DFT results

The boron–hydrogen complex (B_N–H_i) in h-boron nitride (at the measured lattice, charge -1, atom: N with 3 B at 1.42 to 1.46 Å, 2.6 Å from the defect) was studied in DFT-r2SCAN, where its ground-state Bader charge of N equals -2.23 e and its N Bader charge variation ΔQ with respect to the perfect lattice equals -0.01 e.
Within LAK on r²SCAN geometries, an O atom (bonded to 3 In; to 4 In without the defect; 3.61 Å from the defect) at interstitial H (charge -1; as a hydroxyl; nearest metals In at 2.5 Å, In at 2.6 Å, Ga at 2.6 Å, In at 2.6 Å and In at 2.8 Å) in a-InGaZnO (In:Ga:Zn = 3:2:1) (remark: such values missed their lab check; a learned potential made the glass; it may ionize in a larger cell; metals trap two of the electrons, and in HSE06 such forms are almost never as stable as charge +1) is found to have a NQCC C_Q for ¹⁷O of 3.44 MHz.
Within HISS, a near-interface Ge vacancy in SiO2/Si0.5Ge0.5(001) (Si0.5Ge0.5 pseudomorphic to Si) (E_F at the VBM of Si0.5Ge0.5, vs. Ge, 6.2 Å into the Si0.5Ge0.5 from interface 2, site bonded to 2 Ge + 2 Si) (remark: one site in one model; a nearby site is lower; a lower state of another sort isn't counted; not checked against measurements) is found to have a formation energy, charge state -3 of 6.59 eV.
GeCl4 + GeH4 → GeHCl3 + GeH3Cl (gas-phase ligand exchange) was studied in transition-state theory with Eckart tunneling on PW6B95-D3(BJ)//ωB97X-D3(BJ) (remark: not checked against measurements), where its log10 of the bimolecular rate constant in cm³/(molecule·s) at 100 °C (high-pressure limit) equals -37.3, its log10 of the bimolecular rate constant in cm³/(molecule·s) at 200 °C (high-pressure limit) equals -32.1, its log10 of the bimolecular rate constant in cm³/(molecule·s) at 300 °C (high-pressure limit) equals -28.7 and its log10 of the bimolecular rate constant in cm³/(molecule·s) at 400 °C (high-pressure limit) equals -26.3.